crystal & space group & functional & remark & result \\
\hline
LiMn3Te4 & Pm-3m & r²SCAN & - & largest atomic magnetic moment 4.46 μ_B; saturation magnetisation μ_0M_s 0.84 T; absolute spin polarisation at the Fermi level 100 %; FM stabilisation energy against the most favourable competing order 12 meV per magnetic atom \\
Tl2NiMnO6 & P21/c, no. 14 & r2SCAN+U & - & V/N 11.0 Å³/atom \\
NbRhGe & P-62m, no. 189 & r2SCAN+rVV10 & without scattering by electrons; metallic, and in good metals electrons carry most of the heat; the lattice part leaves out scattering by electrons, so may be too high & r2SCAN phonon thermal conductivity in the a direction at 300 K from Boltzmann transport theory 4.11 W m⁻¹ K⁻¹; κ_L along b at 300 K (r2SCAN, phonon BTE) 4.11 W m⁻¹ K⁻¹; lattice thermal conductivity along the c axis at 300 K (BTE, r2SCAN) 5.79 W m⁻¹ K⁻¹; r2SCAN-BTE orientationally averaged lattice thermal conductivity at 300 K in the isotopically pure limit 4.69 W m⁻¹ K⁻¹; LTC in the direction of easiest heat flow at 300 K from the phonon Boltzmann equation at the r2SCAN level 5.79 W m⁻¹ K⁻¹ \\
Sc2TcAg & P4/mmm, no. 123 & r²SCAN & - & D_calc 6.69 g/cc; energy above the lowest-energy combination of other phases -2 meV/atom; atomization energy per atom 4.60 eV/atom; DOS at E_F 0.60 per eV per atom \\